Computed values

Task: estimate the DFT (PBEsol) result for orthorhombic Zr3TaN2 in Cmcm.
Answer: calculated band gap 0.00 eV

Task: estimate the OFR2 result for a neutral Pt monovacancy in hexagonal BaPtZn in P63/mmc (supercell size: 24 atoms, reference: pure elements) (remark: doubtful: it includes the strain energy of another functional's geometry).
Answer: defect formation enthalpy ΔHf 1.87 eV